According to r²SCAN+rVV10//rev-vdW-DF2, the decomposition SiF4* → SiF3* + F* over Si-terminated PtSi(011), indexed with b < a < c (remark: the same calculation in rev-vdW-DF2 missed its lab check) has an activation energy from the adsorbed reactant of 0.85 eV and a transition-state energy referenced to the vapor-phase reactant of 0.57 eV.
According to HISS, substitutional N on the O site in amorphous In-Ga-O (In:Ga = 1:2) (EF = EC, relative to ½N2 and ½O2, O site bonded in the pristine host to Ga at 1.90, 1.90 and 1.97 Å and In at 2.54 Å) (remark: a learned potential made the glass; not checked against measurements, and a related check on crystals missed; one site in one model) has an energy required to form the defect in charge state +1 of 6.43 eV and an energy required to form the defect in charge state -1 of 2.61 eV.
At the harmonic transition-state theory on rev-vdW-DF2 level, the dissociation step Al(N(CH3)2)3Cl(ad) → Al(N(CH3)2)3(ad) + Cl(ad) on the Al/Co-terminated CoAl(110) slab (remark: this method missed its lab check on barriers) shows a log10(kf/s⁻¹) at 200 °C of 8.6, a log10(kf/s⁻¹) at 300 °C of 9.5, a log10(kf/s⁻¹) at 400 °C of 10.1 and a log10 of the reverse rate coefficient in s⁻¹ per surface site at 300 °C, for unit coverages of the reacting species of 2.4.
According to r²SCAN+rVV10, polar o-Hf0.5Zr0.5O2 with 6.25% of the cations replaced by Sc and 1.56% of the O sites left vacant as compensation ((001) growth plane, +1% biaxial strain, disorder represented by a single quasi-random Hf15Zr15Sc2O63 supercell) has a ρ of 7.856 g/cm³ and an effective polar phonon wavenumber of 299 1/cm.
At the PBE0-D3(BJ)/SMD//B3LYP-D4 level, the aqueous cleavage of the Si-O bond of Si(CH=CH2)(OH)2-OSiH3 (a cluster model of a low-k film or a silane's monolayer) by HF2⁻ (3 additional explicit water molecules, 1 M etchant, associative mechanism) (remark: this method missed its lab check; the change with temperature is unreliable) shows a log10 of the Eyring rate constant per bond (s⁻¹) at 80 °C and 1 M etchant of 3.3.
At the r²SCAN+SOC level, Al2SrGe2 [P-3m1] (at the r2SCAN equilibrium geometry) (remark: its Fermi surface is small, so slight doping could change this greatly; it has a gap, or nearly one, in some functional, so may be no metal) shows a ρ₀λ product along a (constant mean free path approximation) of 202 ×10⁻¹⁶ Ω m², a ρλ along the c axis at constant λ of 546 ×10⁻¹⁶ Ω m² and a ρλ product (constant mean free path, from the direction-averaged conductivity) of 256 ×10⁻¹⁶ Ω m².
At the rev-vdW-DF2 level, SiClN(C(CH3)(NCH3))(CH3) adsorbed on Ni/Si-terminated NiSi(010) (axes b < a < c) (remark: some starts fell apart, so it may be short-lived) shows a d(N_ads–Si_surf), shortest of 1.79 Å, a d(C_ads–Si_surf), shortest of 1.97 Å, a d(Si_ads–Ni_surf), shortest of 2.30 Å, a shortest Si_ads–Si_surf distance of 2.36 Å, a largest C-N bond length inside the adsorbate of 1.50 Å and a d_C–C of the adsorbed species of 1.53 Å.
At the LAK level, CuSe [Cmcm] (relaxed using the r2SCAN functional, a the shortest axis and c the longest) shows a vF (Fermi-surface average) of 5.06 ×10⁵ m/s.
At the r²SCAN+rVV10 level, CO/hydroxylated m-HfO2(-111), OH density 2.3 nm⁻² terminal and 2.3 nm⁻² bridging (coverage 0.76 × 10¹⁴ cm⁻², molecular state) shows an E_def(surface) of 0.05 eV, an adsorbate contribution to the deformation energy of 0.00 eV, an interaction energy between the deformed adsorbate and the deformed surface of -0.68 eV, an adsorption energy contribution from nonlocal vdW correlation of -0.15 eV, a change in zero-point energy upon adsorption of 0.05 eV and a top harmonic vibrational wavenumber of the adsorbate of 2227 1/cm.
At the LAK + Landauer transport level, B substituting for Si at the Σ3 (112)[1-10] symmetric tilt grain boundary in fluorite CoSi2 (2.89 solutes per nm² of boundary) (remark: the same calculation in r2SCAN missed its lab check on pure metals' clean boundaries; may not be converged) shows an added area-specific resistance vs. the undoped boundary of 0.16 fΩ m², an ASR (area-specific resistance) of 1.97 fΩ m², an average probability of electron reflection of 61.3 % and an area-normalised Landauer conductance, G/A of 0.3118 ×10¹⁵ S/m².
According to LAK + Boltzmann transport with a constant relaxation time, La4As3 [I-43d] (at the r2SCAN equilibrium geometry) (remark: the same calculation in r2SCAN missed its lab check on Hall coefficients for a constant mean free path; without dispersion, so weakly bound layers or chains may lie too far apart; the mean Hall coefficient's sign depends on the scattering that is assumed) has an ordinary RH (295 K, B → 0) of 2.80 ×10⁻¹⁰ m³/C.
According to rev-vdW-DF2, the reaction Mo(N(CH3)2)4(g) + Si2H6(g) → MoSi2(s) + 4 CH3NCH2(g) + 5 H2(g) (remark: this method missed its lab check, putting depositions too far uphill) has an electronic contribution to the reaction energy of 1.30 eV, a reaction free energy ΔG(T = 200 °C, pi = 1 bar for each gas) of -3.82 eV, a reaction free energy ΔG(T = 300 °C, pi = 1 bar for each gas) of -4.73 eV and a reaction free energy ΔG(T = 400 °C, pi = 1 bar for each gas) of -5.64 eV.
According to DD-PBE0, N on O's site in amorphous InGaZnO4 of low density (5.53 g/cm³) (at an O site originally bonded to Ga at 1.86 Å, Zn at 1.96 Å, In at 2.11 Å) (remark: a learned potential made the glass; not checked against measurements, and a related check on crystals missed; one site in one model) has a trap depth Ec − Et (1+/1−) of 1.34 eV and a trap level Et − Ev (1+/1−) of 2.44 eV.
According to r2SCAN, the (Ge_Al + C_O) complex in alpha-Al2O3 (net charge -1 e) (remark: such values missed their lab check, which had only other elements) has an initial-state ΔBE(Al 2p) vs. defect-free crystal (single atom at r = 2.2 Å from defect center) of -1.34 eV, an initial-state ΔBE(Al 2p) vs. defect-free crystal (single atom at r = 2.4 Å from defect center) of -1.42 eV, an initial-state ΔBE(Al 2p) vs. defect-free crystal (single atom at r = 2.6 Å from defect center) of -1.27 eV and an initial-state ΔBE(Al 2p) vs. defect-free crystal (single atom at r = 3.2 Å from defect center) of -0.39 eV.
According to r2SCAN, a Zn atom (bonded to 5 O; 3.11 Å from the defect) at interstitial H (charge -1; as a hydroxyl; nearest metals In at 2.6 Å, In at 2.7 Å, In at 2.8 Å, In at 2.9 Å and In at 2.9 Å) in In-Zn-O in the amorphous phase (In:Zn at. ratio 5:1) (remark: not checked against measurements; a learned potential made the glass; it may ionize in a larger cell; metals trap two of the electrons, and in HSE06 such forms are almost never as stable as charge +1; includes a lasting rearrangement of the glass; without the cell's charged background, about 0.2 eV higher per unit of positive charge; with the core hole its sign may differ) has a ΔEB(Zn 1s, initial state) with respect to the pristine-film Zn average of 0.31 eV and an initial-state chemical shift of the Zn 1s XPS binding energy from the same atom's defect-free value of 0.18 eV.
According to r²SCAN-D4//ωB97X-D3(BJ), the gas-phase dissociation SiCl(NH2)2 → Si(NH2)2 + Cl (remark: not checked against measurements) has a BDE at 0 K of 3.04 eV.
According to r²SCAN-D4//ωB97X-D3(BJ), gaseous ZrCpCl2⁻ (triplet, anion of: dichloro(cyclopentadienyl)zirconium) (remark: a ground state's spin is unsure) has an Eel(S = 0) − Eel(S = 1) of 0.18 eV.
At the PBE0-D3(BJ)//ωB97X-D3(BJ) level, gaseous ZrH3Cl (name: chlorotrihydridozirconium) (remark: not checked against measurements) shows a vertical ionisation energy (VIE) of 10.80 eV, an adiabatic ionization potential with rearrangement of the cation of 8.19 eV, a VEA of 0.85 eV, an adiabatic electron affinity (AEA) of 1.16 eV and a vertical detachment energy (VDE) of the anion of 1.43 eV.
According to unimolecular rate theory on PBE0-D3(BJ), gaseous CH3NCO (partial pressure 10 Pa in 100 Pa of N2) (remark: the same calculation in ωB97M-V missed its lab check on main-group rates; faster routes may be missing; the fastest channel needs a change of spin, so may be far slower) has a log10 of the upper-bound overall first-order rate of one-step unimolecular decomposition in s⁻¹ at 100 °C of -30.2, a log10 of the upper-bound overall first-order rate of one-step unimolecular decomposition in s⁻¹ at 200 °C of -20.5, a log10 of the upper-bound overall first-order rate of one-step unimolecular decomposition in s⁻¹ at 300 °C of -14.3, a log10 of the upper-bound overall first-order rate of one-step unimolecular decomposition in s⁻¹ at 400 °C of -10.1 and a lower bound on decomposition temperature T_dec, defined by a total one-step unimolecular rate of 0.01 s⁻¹ of 750 °C.
At the rev-vdW-DF2 level, the reaction Al(CH3)Cl* → AlCl* + CH3* on Al/Ni-terminated NiAl(110) (remark: this method puts whole depositions too far uphill) shows a surface reaction energy ΔE, each adsorbate in its own cell of 0.58 eV.
According to r²SCAN+rVV10, an F atom (bonded to Mo, and to Ir of the surface; one of 2 alike) of intact adsorbed MoF6 on Ir(111)-(2×2) with 0.25 ML of O in fcc sites (adsorption density 0.98 nm⁻²) (remark: partly dissociated, with a bond stretched by over 18%; a bond of the surface opens) has an interatomic distance between bonded F and Mo atoms of 2.22 Å, a F–Ir bond length to the surface of 2.03 Å and a perpendicular height above the outermost heavy atom of the adsorbate-free substrate of 0.8 Å.
At the HSE06 level, a Zn_Y center in YAG (Al5Y3O12) [Ia-3d] (remark: a lower state may be missing; not checked against measurements) shows a zero-phonon transition energy for electron capture by the q = 0 defect of 5.16 eV, a dFC (electron capture, initial charge state 0) of 1.31 eV, an average phonon energy ⟨ħω⟩ for electron trapping at a defect of charge 0 of 67 meV, a classical activation energy for non-radiative electron capture by a centre of charge 0 of 2.84 eV, an emission maximum assuming radiative electron capture by a center of charge 0 of 3.86 eV and a FWHM at 300 K of the luminescence from electron capture by a centre of charge 0 of 0.75 eV.
According to RPBE//rev-vdW-DF2, MoCp(CO)2(NO) adsorbed on Mo(321) (remark: the same calculation in rev-vdW-DF2 missed its lab check on binding energies) has a harmonic Gibbs free energy of adsorption at 10 Pa and 200 °C of -1.70 eV, a harmonic Gibbs free energy of adsorption at 10 Pa and 300 °C of -1.35 eV and a harmonic Gibbs free energy of adsorption at 10 Pa and 400 °C of -1.00 eV.
According to r2SCAN, an O atom (of a hydroxyl; neighbours Zn at 1.99 Å (which has 4 O), In at 2.16 Å (6 O), In at 2.51 Å (6 O); H at 0.971 Å; 0.97 Å from the defect) at interstitial H (charge +1; as a hydroxyl; nearest metals Zn at 2.3 Å, In at 2.5 Å, Zn at 2.6 Å, In at 2.6 Å and In at 2.8 Å) in amorphous 2:2:1 indium-gallium-zinc oxide (remark: not checked against measurements; a learned potential made the glass; without the cell's charged background, about 0.2 eV higher per unit of positive charge; with the core hole its sign may differ) has a ΔEB(O 1s, initial state) with respect to the pristine-film O average of 0.59 eV and an initial-state chemical shift of the O 1s XPS binding energy from the same atom's defect-free value of 1.14 eV.